formula & symmetry & case & functional & remark & result \\
\hline
Ca$_2$PdCuP$_2$ & No. 38 & - & EV93 & doubtful & average DOS within approximately ±0.4 eV of the Fermi level 0.250 states/eV per atom \\
Ba$_3$NiO$_5$ & No. 140 & substitutional sulfur on the oxygen site (S$_{\mathrm{O}}$) (next to 6 Ba), 1 in 20 & PBEsol & - & energy of substitution 2.09 eV \\